HSE run on AlGa4N3O3 (Pmm2) finished: polycrystalline shear modulus in the Voigt-Reuss-Hill approximation = 55.37 GPa, Young's modulus (Voigt–Reuss–Hill average) = 144.4 GPa, ω_max(Γ) of the simulation cell = 879.5 cm-1, alloy formation enthalpy from the Pmm2 parent compounds Al5N3O3 and Ga5N3O3 = 39.61 meV/atom, Poisson's ratio νH in the Hill approximation = 0.304, polycrystalline longitudinal elastic wave velocity vl = 6.320 km s⁻¹